formula & space group & system & functional & remark & result \\
\hline
θ-aluminium oxide & - & complex formed by a F-for-O substitution and a vacant O site, charge 0, spin 1/2, on the O site with 3 Al at a mean 1.83 Å and the O site with 3 Al at a mean 1.79 Å, about C1 symmetry, nucleus: O with 4 Al at 1.79 to 2.04 Å, 3.06 Å from the atom with the most spin & HSE & - & isotropic hyperfine parameter a for ¹⁷O -62.7 MHz; anisotropic ¹⁷O hyperfine coupling constant b (A∥ = a + 2b) -6.07 MHz; C$_{Q}$(¹⁷O) -1.29 MHz; η$_{EFG}$ 0.50; spin-up minus spin-down electron count in the atom's Voronoi cell 0.054 electrons; site-projected net spin of s character (PAW sphere) 0.007 electrons \\
monoclinic HfO2 & P21/c & Al on Hf's site next to Ta on Hf's site, charge +1, spin 1/2, about C1 symmetry, nucleus: O with 3 Hf at 2.03 to 2.16 Å, 2.76 Å from the atom with the most spin & r2SCAN on HSE06 geometries & a lower, rearranged state exists; in a test radical the isotropic part was over 25% off the all-electron value & isotropic hyperfine parameter a for ¹⁷O -11.1 MHz; anisotropic ¹⁷O hyperfine coupling constant b (A∥ = a + 2b) -9.30 MHz \\